| crystal | symmetry | case | method | calculated lowest direct bandgap [eV] |
|---|---|---|---|---|
| Al2GaPAs2 | I-4m2 | +3.6% equibiaxial strain in (001), other strain components zero | DD-RSH-CAM | 1.732 |